rev-vdW-DF2 gives SnPbC2 (P3m1) a volume of 18.2 Å3/atom.
r²SCAN gives BaRuPtO6 (No. 149) a volume of 15.1 Å3/atom.
r²SCAN gives CdZrO3 (Pnma) a volume of 12.7 Å3/atom.
MACE-MPA-0 (machine-learned potential) gives MgIrAgIn (No. 131) a volume of 17.4 Å3/atom.
PET-OMat-S (machine-learned potential) predicts that MnAl4 (I4/m) has a volume of 14.5 Å3/atom.
PET-OMat-S (machine-learned potential) predicts that MnCuCo4Sn2 (No. 123) (+1.5% (001) biaxial strain) has a volume of 13.5 Å3/atom.
MACE-MPA-0+D3(BJ) (machine-learned potential) gives Te2Se (No. 186) (under uniaxial strain of +1.5% in the [0001] direction) (remark: doubtful: it relaxed to a cell whose proportions differ from the given one's by over 8%) a volume of 28.8 Å3/atom.
r²SCAN predicts that HgGe2SnS4 (No. 65) has a volume of 21.3 Å3/atom.